Computed values

At the r2SCAN+U level, Cr2V4O13 (space group P21/c, No. 14) shows an elastic constant C44 of 24.5 GPa, an elastic constant C55 of 30.3 GPa, an elastic constant C66 of 50.8 GPa, an elastic constant C15 of 20.3 GPa, an elastic constant C25 of 15.6 GPa and an elastic constant C35 of 27.3 GPa. According to DFT (r2SCAN), TaSe4 (space group P4/mcc, No. 124) has an elastic constant C11 of 123 GPa, an elastic constant C12 of 29.0 GPa, an elastic constant C13 of 12.3 GPa, an elastic constant C33 of 144 GPa, an elastic constant C44 of 29.2 GPa and an elastic constant C66 of 33.3 GPa. At the DFT (r2SCAN) level, MnPd6Cu2 (space group C2/m, No. 12) shows an elastic constant C11 of 244 GPa, an elastic constant C12 of 150 GPa, an elastic constant C13 of 110 GPa, an elastic constant C22 of 210 GPa, an elastic constant C23 of 145 GPa and an elastic constant C33 of 255 GPa. At the DFT (r2SCAN) level, Mg2In3Ga4 (space group P-1, No. 2) shows an elastic constant C24 of 7.9 GPa, an elastic constant C25 of 2.1 GPa, an elastic constant C26 of -1.4 GPa, an elastic constant C34 of 2.9 GPa, an elastic constant C35 of -7.4 GPa and an elastic constant C36 of 0.6 GPa. According to DFT (r2SCAN), KGe3TaO9 (space group P-6c2, No. 188) has an elastic constant C11 of 112 GPa, an elastic constant C12 of 21.2 GPa, an elastic constant C13 of 55.0 GPa, an elastic constant C33 of 178 GPa and an elastic constant C44 of 30.8 GPa. At the DFT (r2SCAN) level, Mg2ZnS3 (space group Cc, No. 9) shows an elastic constant C44 of 22.0 GPa, an elastic constant C55 of 21.1 GPa, an elastic constant C66 of 28.7 GPa, an elastic constant C15 of 10.9 GPa, an elastic constant C25 of -10.2 GPa and an elastic constant C35 of -0.3 GPa. At the DFT (r2SCAN) level, Zr2GeSi (space group P21/m, No. 11) shows an elastic constant C44 of 137 GPa, an elastic constant C55 of 85.6 GPa, an elastic constant C66 of 74.8 GPa, an elastic constant C15 of -28.0 GPa, an elastic constant C25 of 17.5 GPa and an elastic constant C35 of -4.2 GPa. At the DFT (r2SCAN) level, YNbO4 (yttrium orthoniobate) (space group P2/c, No. 13) shows an elastic constant C44 of 62.2 GPa, an elastic constant C55 of 59.6 GPa, an elastic constant C66 of 65.3 GPa, an elastic constant C15 of 21.1 GPa, an elastic constant C25 of 4.6 GPa and an elastic constant C35 of -1.0 GPa. According to DFT (r2SCAN), La3RhZn (space group Fmmm, No. 69) has an elastic constant C11 of 71.9 GPa, an elastic constant C12 of 40.3 GPa, an elastic constant C13 of 43.8 GPa, an elastic constant C22 of 54.5 GPa, an elastic constant C23 of 52.1 GPa and an elastic constant C33 of 84.2 GPa. According to r2SCAN+rVV10, C6H9BrN2O6P2 (space group P-1, No. 2) has an elastic constant C24 of 10.7 GPa, an elastic constant C25 of -3.9 GPa, an elastic constant C26 of -5.7 GPa, an elastic constant C34 of 3.1 GPa, an elastic constant C35 of -7.4 GPa and an elastic constant C36 of -0.2 GPa. At the DFT (r2SCAN) level, TaVGe4 (space group C2/m, No. 12) shows an elastic constant C11 of 334 GPa, an elastic constant C12 of 83.8 GPa, an elastic constant C13 of 51.3 GPa, an elastic constant C22 of 246 GPa, an elastic constant C23 of 120 GPa and an elastic constant C33 of 284 GPa. At the r2SCAN+U level, MnSO3 (space group R-3) shows an elastic constant C11 of 103 GPa, an elastic constant C12 of 50.5 GPa, an elastic constant C13 of 50.2 GPa, an elastic constant C33 of 104 GPa, an elastic constant C44 of 33.5 GPa and an elastic constant C14 of -12.2 GPa. At the DFT (r2SCAN) level, Zr4Zn2S (space group C2/m, No. 12) shows an elastic constant C46 of 17.8 GPa. At the DFT (r2SCAN) level, La2Pd3ZnGa4 (space group P-4m2, No. 115) shows an elastic constant C11 of 147 GPa, an elastic constant C12 of 61.8 GPa, an elastic constant C13 of 91.4 GPa, an elastic constant C33 of 122 GPa, an elastic constant C44 of 29.5 GPa and an elastic constant C66 of 6.1 GPa. At the DFT (r2SCAN) level, SrZrGeO5 (space group C2/c, No. 15) shows an elastic constant C46 of 25.4 GPa. According to DFT (r2SCAN), Sr16Cu8O23 (space group P-1) has an elastic constant C24 of 14.0 GPa, an elastic constant C25 of -5.6 GPa, an elastic constant C26 of -9.7 GPa, an elastic constant C34 of 6.0 GPa, an elastic constant C35 of 2.5 GPa and an elastic constant C36 of -0.4 GPa. According to DFT (r2SCAN), Ba3Er2O5Cl2 (space group I4/mmm, No. 139) has an elastic constant C11 of 147 GPa, an elastic constant C12 of 74.6 GPa, an elastic constant C13 of 37.1 GPa, an elastic constant C33 of 99.4 GPa, an elastic constant C44 of 26.2 GPa and an elastic constant C66 of 63.0 GPa. At the DFT (r2SCAN) level, EuPd2P2 (space group I4/mmm, No. 139) shows an elastic constant C11 of 185 GPa, an elastic constant C12 of 64.2 GPa, an elastic constant C13 of 98.7 GPa, an elastic constant C33 of 207 GPa, an elastic constant C44 of 66.5 GPa and an elastic constant C66 of 39.1 GPa. According to DFT (r2SCAN), Ba2Pd5P (space group I4mm, No. 107) has an elastic constant C11 of 118 GPa, an elastic constant C12 of 79.0 GPa, an elastic constant C13 of 61.5 GPa, an elastic constant C33 of 119 GPa, an elastic constant C44 of 27.8 GPa and an elastic constant C66 of 24.3 GPa. According to DFT (r2SCAN), LaIr2Si2 (space group P4/nmm, No. 129) has an elastic constant C11 of 258 GPa, an elastic constant C12 of 148 GPa, an elastic constant C13 of 127 GPa, an elastic constant C33 of 266 GPa, an elastic constant C44 of 84.0 GPa and an elastic constant C66 of 60.4 GPa. According to DFT (r2SCAN), NdPd2Si2 (space group I4/mmm, No. 139) has an elastic constant C11 of 214 GPa, an elastic constant C12 of 70.9 GPa, an elastic constant C13 of 110 GPa, an elastic constant C33 of 219 GPa, an elastic constant C44 of 75.7 GPa and an elastic constant C66 of 49.8 GPa. According to DFT (r2SCAN), Sr3La(CN2)2F5 (space group Cm) has an elastic constant C11 of 131 GPa, an elastic constant C12 of 52.9 GPa, an elastic constant C13 of 49.7 GPa, an elastic constant C22 of 140 GPa, an elastic constant C23 of 74.6 GPa and an elastic constant C33 of 124 GPa. According to DFT (r2SCAN), Co2Sn3Te3 (space group R-3) has an elastic constant C15 of -0.6 GPa. According to r2SCAN+rVV10, Pb6LaO7Cl (space group C2/m, No. 12) has an elastic constant C46 of -0.6 GPa.